First-principles data

## Ge₂Sb₄Se₃Te₅ (Cm), sheet, 1-layer
HSE06@PBE results
calculated VBM–CBM gap: 1.00 eV

## TaC (F-43m), (110) surface, 6.8 Å film
WC results
remark: doubtful: it includes the strain energy of another functional's geometry
specific surface energy: 2.49 J m-2
expt.: TaC (phase not stated): mean surface energy 1.29 J/m² (1373 K)

## MnMoO₄ (P2/c), neutral Va_Mo defect, 24-atom supercell, referenced to the pure elements
r²SCAN results
remark: not the ground state
energy of formation: 4.20 eV

## AuCuSn2 (P-3m1), (10-10) surface, 11.0 Å film
GGA-PBE results
calculated VBM–CBM gap: 0.00 eV